Calculated properties

crystal	system	theory	remark	thermochemical threshold energy at 0 K [eV]
gas-phase ion-pair formation e⁻ + MoO2MeCl → MoO2Me⁺ + Cl⁻ + e⁻	-	CCSD(T)//ωB97X-D3(BJ)	not checked against measurements; some of this molecule's thresholds have a large triples correction	9.49
Rh(CO)⁺ formation from gas-phase RhCl(CO) (e⁻ + RhCl(CO) → Rh(CO)⁺ + Cl + 2e⁻)	-	r2SCAN-D4//ωB97X-D3(BJ)	not checked against measurements; a ground state's spin is unsure	11.48
gas-phase ion-pair formation e⁻ + Se(NMe2)2 → Se(NMe2)⁺ + NMe2⁻ + e⁻	-	CCSD(T)//ωB97X-D3(BJ)	not checked against measurements	8.98
gas-phase ion-pair formation e⁻ + MnMe → Mn⁺ + CH3⁻ + e⁻	-	B2GP-PLYP-D3(BJ)//ωB97X-D3(BJ)	not checked against measurements; a ground state's spin is unsure	8.63
gas-phase dissociative ionization e⁻ + ZnEt2(OMe2) → ZnEt(OMe2)⁺ + C2H5 + 2 e⁻	-	B2GP-PLYP-D3(BJ)//ωB97X-D3(BJ)	not checked against measurements	7.90
gas-phase ion-pair dissociation e⁻ + VH3 → VH2⁺ (rearranged) + H⁻ + e⁻	-	PBE0-D3(BJ)//ωB97X-D3(BJ)	not checked against measurements	8.29
O-loss channel forming MoS2⁻ in DEA to gaseous MoOS2	-	PBE0-D3(BJ)//ωB97X-D3(BJ)	not checked against measurements	3.02
the gas-phase dissociative electron attachment e⁻ + SiH2FI → SiH2F + I⁻	-	r2SCAN-D4//ωB97X-D3(BJ)	not checked against measurements	0.21
gas-phase ion-pair formation e⁻ + PdCp(NH2) → PdCp⁺ + NH2⁻ + e⁻	-	B2GP-PLYP-D3(BJ)//ωB97X-D3(BJ)	not checked against measurements	8.56
the gas-phase dissociative ionization e⁻ + BCl2 → BCl⁺ + Cl + 2 e⁻	-	r2SCAN-D4//ωB97X-D3(BJ)	not checked against measurements	13.45
gas-phase dissociative electron attachment e⁻ + Al(vinyl)Cl → AlCl⁻ + C2H3	-	B2GP-PLYP-D3(BJ)//ωB97X-D3(BJ)	not checked against measurements	1.75
CClI⁺ formation from gas-phase CHClI (e⁻ + CHClI → CClI⁺ + H + 2e⁻)	-	PBE0-D3(BJ)//ωB97X-D3(BJ)	not checked against measurements	12.29
AlCl(NCO) + Cl⁺ + 2e⁻ channel in the electron ionization of gas-phase AlCl2(NCO)	-	B2GP-PLYP-D3(BJ)//ωB97X-D3(BJ)	not checked against measurements	17.85
the gas-phase dissociative ionization e⁻ + SiF2(NiPr2) → SiF(NiPr2)⁺ + F + 2 e⁻	-	ωB97M-V//ωB97X-D3(BJ)	not checked against measurements	12.64
formation of the Zr(SH)3⁺/SH⁻ ion pair in electron collisions with free Zr(SH)4 molecules	-	ωB97M-V//ωB97X-D3(BJ)	not checked against measurements	8.55
the gas-phase dissociative electron attachment e⁻ + GeH2Et2 → GeH2Et + C2H5⁻	-	ωB97M-V//ωB97X-D3(BJ)	not checked against measurements	3.41
gas-phase DEA reaction HfClBr + e⁻ → HfBr + Cl⁻	-	r2SCAN-D4//ωB97X-D3(BJ)	not checked against measurements	1.86
reaction CoF(OH)(g) + e⁻ → Co(OH)⁺(g) + F⁻(g) + e⁻	-	ωB97M-V//ωB97X-D3(BJ)	not checked against measurements	10.03
reaction CH2ClI(g) + e⁻ → CH2I⁺(g) + Cl⁻(g) + e⁻	-	ωB97M-V//ωB97X-D3(BJ)	not checked against measurements	8.16
gas-phase dissociative electron attachment e⁻ + Y(MeCp)3 → Y(MeCp)2⁻ + MeCp	-	ωB97M-V//ωB97X-D3(BJ)	not checked against measurements; spin-contaminated	3.82
gas-phase dissociative ionization e⁻ + MeOCH2CH2OMe → CH3OCH2CH2O + CH3⁺ + 2 e⁻	parent molecule: 1,2-dimethoxyethane	PBE0-D3(BJ)//ωB97X-D3(BJ)	-	13.32
the gas-phase ion-pair formation e⁻ + CHF2CHF → CHF2CF⁺ + H⁻ + e⁻	parent molecule: 1,2,2-trifluoroethyl radical	CCSD(T)//ωB97X-D3(BJ)	not checked against measurements	13.40
the gas-phase dissociative electron attachment e⁻ + Ge(OH)2 → Ge(OH)⁻ + OH	-	CCSD(T)//ωB97X-D3(BJ)	not checked against measurements	3.96
the gas-phase dissociative electron attachment e⁻ + MgCl(OiPr) → MgCl + OiPr⁻	-	B2GP-PLYP-D3(BJ)//ωB97X-D3(BJ)	not checked against measurements	2.34